At the r²SCAN level, tetragonal Ga2Ru4MgSc in P4/mmm shows a ρλ along the worst axis of 7.96 ×10⁻¹⁶ Ω m² and a spin polarization of the current of 3 %.
At the r2SCAN shifted to the HSE06 gap level, orthorhombic GaNaSiS4 in Cmcm shows an energy at which direct absorption first reaches 1 per micrometre of 3.58 eV, a theoretical E_onset − Eg of 0.61 eV, an energy at which direct absorption first reaches 10 per micrometre of 4.87 eV, an α at 589 nm (direct transitions only) of 0.00 per μm and an ideal PCE at 0.5 μm absorber thickness (direct transitions only) of 1.0 %.
According to r²SCAN, Nb4MoRu3 in Pmmm has a n(Nb 4d) per atom summed over filled states of 4.0, a mean energy of the filled niobium 4d states measured from the Fermi level of -3.29 eV, a n(Mo 4d) per atom summed over filled states of 5.3, a mean energy of the filled molybdenum 4d states measured from the Fermi level of -2.71 eV, a n(Ru 4d) per atom summed over filled states of 7.2 and a mean energy of the filled ruthenium 4d states measured from the Fermi level of -3.46 eV.
According to r²SCAN, rhombohedral Cu6Pt2Pd3 in R-3m has an atomic volume of 13.3 Å³/atom.